Computed values

formula; symmetry; theory; result; experiment
Al₂In₂NSb₃; #156; SCAN+rVV10; formation enthalpy 0.08 eV/atom; -
wurtzite AlSb; #186; HSE06; calculated bandgap energy 1.60 eV; AlSb (phase not stated): band gap 1.6 eV (indirect, conduction minimum near X)
CaGe₃S₄; #6; BEEF-vdW; hole effective mass (harmonic mean over directions) 0.380 m0; -
BaGe₃Mg₄; #123; PBEsol; formation enthalpy -0.44 eV/atom; -